formula & system & theory & remark & result \\
\hline
Mo growth on Mo(110) by thermal ALD, half-cycle A: MoCl5, half-cycle B: Si2H6 & doses: 10 Pa for 2 s then 100 Pa for 10 s, with 5 s purges & a mean-field microkinetic model on RPBE//rev-vdW-DF2 (worse than guessing on published processes) & this model missed its lab check; some by-products' volatility is assumed; no growth of Mo; that may be false, as this functional puts deposition too far uphill & net Mo loading per cycle at T = 100 °C 0.00 atoms/nm²; net Mo loading per cycle at T = 200 °C 0.00 atoms/nm²; net Mo loading per cycle at T = 300 °C 0.031 atoms/nm²; net Mo loading per cycle at T = 400 °C 0.13 atoms/nm² \\
three-pulse thermal ALD process for Mo3Si with Mo(PF3)6 first, SiH4 second and H2 third on Si-terminated Mo3Si(110) & doses: 10 Pa for 2 s then 100 Pa for 10 s then 100 Pa for 10 s, with 5 s purges & a mean-field microkinetic model on optB88-vdW//rev-vdW-DF2 (worse than guessing on published processes) & this model missed its lab check; no growth of Mo3Si; that may be false, as this functional puts deposition too far uphill & net Mo loading per cycle at T = 400 °C 0.00 atoms/nm²; net Si loading per cycle at T = 400 °C 0.00 atoms/nm² \\